DFT results

| formula | symmetry | functional | elastic modulus C13 [GPa] | elastic modulus C33 [GPa] | elastic modulus C44 [GPa] | Voigt-Reuss-Hill Poisson ratio ν_VRH | aggregate compressional wave velocity VP [km s⁻¹] | transverse acoustic velocity vT in polycrystalline form [km s⁻¹] |
|---|---|---|---|---|---|---|---|---|
| Na₂LiP | P6₃/mmc | GGA-PBEsol | 12.21 | 57.21 | 19.75 | 0.200 | 5.885 | 3.605 |